Computed values

When the (1 0 0) surface of Ga2V3 (space group P4/mbm, No. 127) (13.0 Å thick film) is calculated with DFT-r2SCAN, the γ_surf is 2.58 J/m2.

When the (11-20) surface of HgNaRbF6 (space group P312, No. 149) (8.8 Å thick film) is calculated with vdW-DF3-opt1 (remark: doubtful: it includes the strain energy of another functional's geometry), the γ_surf is 0.31 J/m2.

We ran HISS+SOC on the (0 1 0) surface of HfBaSe3 (space group Cmcm, No. 63) (10.7 Å thick film) (remark: doubtful: it includes the strain energy of another functional's geometry) and found that its γ_surf is 0.25 J/m2.

When the (1 0 0) surface of NiPt3La3 (space group Imm2, No. 44) (6.0 Å thick film) is calculated with PET-OMat-S (machine-learned potential), the γ_surf is 1.04 J/m2.